First-principles data

At the PBEsol level, ZnCdTaN3 (space group No. 12) shows an electron effective mass m* of 0.59 m0.
According to HISS, CoPt5 (space group No. 38) has a maximum local spin moment of 2.539 Bohr magnetons.